Simulation summary

Calculations on InMn3C in Pm-3m, No. 221 with WC yield a DOS near E_F (about ±0.2 eV) of 0.831 states/eV per atom, a spin polarization ratio near the Fermi energy of -37.97 % and a max. atomic spin moment m_s of 1.373 μ_B. With rev-vdW-DF2, we obtain for Sn2LiC4 in Amm2, No. 38 a DOS near E_F (about ±0.2 eV) of 0.256 states/eV per atom.